At the r2SCAN+rVV10 level, a surface Ir atom (bonded to 9 Ir, and to Cl of the adsorbate; 1.2 Å below the adsorbate-free surface's top heavy atom) beside intact adsorbed GeCl4 on Ir(111) surface with a 1/4 ML (2×2) oxygen overlayer in fcc hollow sites (coverage 0.98 per nm²) (remark: at best metastable, as a reacted form is lower) shows a shortest Ir–Ir bond length of 2.70 Å, a longest Ir–Ir bond of 2.75 Å and a surface–adsorbate Ir–Cl bond length of 2.40 Å.